Calculated properties

Zn$_4$Li$_4$As$_3$P in Cm / DFT-r2SCAN / highest zone-centre vibration of the computed cell: 330.4 cm⁻¹ / energy of mixing from LiZnAs and LiZnP in the P63mc structure: 3.019 meV/atom